formula, space group, case, theory, remark, result
C₂H₆O₆P₂Pu, #14, "(100)-oriented surface, H-terminated, with 2 H beneath", r2SCAN+rVV10, -, cleavage energy 13.8 meV/Å^2; mean of the two principal surface stresses (tension positive) 0.0 N/m
YB₃O₆, #72, Oᵢ center, HSE, further charges may be stable, (0/-) charge transition level above the VBM 1.68 eV; (0/-) charge transition level below the CBM 5.25 eV; (-/2-) charge transition level above the VBM 2.08 eV; (-/2-) charge transition level below the CBM 4.85 eV
Si2ON2, Cmc21, "B on O's site, in the growth that favours it most", r2SCAN with HSE06 band edges, further charges may be stable, E_form (EF at midgap) 4.91 eV
Pt₈V, #139, "(301)-oriented surface, Pt8V-terminated, with Pt8V beneath", r²SCAN, -, surface energy γ 1.8 J m-2
bixbyite Sc₂O₃, -, (Si_Sc + V_O) complex, HSE, shallow levels aren't counted, highest stable q 3 e; most negative stable charge state -3 e
beta-ThCl₄, -, Thᵢ center, DD-RSH-CAM, "further charges may be stable; From another starting structure this defect rearranged the whole cell, so a lower form exists, its energies are upper limits, and its levels may be wrong", (4+/3+) charge transition level above the VBM 3.26 eV; (4+/3+) charge transition level below the CBM 3.51 eV; (3+/2+) charge transition level above the VBM 3.75 eV; (3+/2+) charge transition level below the CBM 3.02 eV; (2+/+) charge transition level above the VBM 5.16 eV; (2+/+) charge transition level below the CBM 1.61 eV
cubic diamond (C), -, (Sn_C + Sn_C) complex, HSE, Sn_C–Sn_C(+2) may not be converged; shallow levels aren't counted, highest stable q 2 e
GaSe, #12, "I_Se center, 4i site at (0.04, 0, 0.33)", r2SCAN+rVV10 with HSE06 band edges, further charges may be stable, full width at half maximum of the emission band at room temperature for hole capture at charge -1 0.37 eV
wurtzite GaN, P63mc, B on Ga's site next to interstitial F, r²SCAN, B_Ga–F_i can rearrange into a lower defect; F_i can rearrange into a lower defect, association energy for (B_Ga-Fᵢ)× formed from B_Ga× + Fᵢ× (energy cost of separating the pair) 1.16 eV; association energy for (B_Ga-Fᵢ)′ formed from B_Ga× + Fᵢ′ (energy cost of separating the pair) -0.02 eV
MgPtSi, Pnma, "(101) surface, ending in Mg2Si over Pt", r²SCAN, -, vacuum work function 3.8 eV
Ga₀.₁In₀.₉TaO₄, #13, substitutionally disordered alloy, r²SCAN, -, ΔHf -2.6 eV/atom
YS₂H₂Cl, #11, -, HSE, -, theoretical bandgap in the monolayer limit 3.55 eV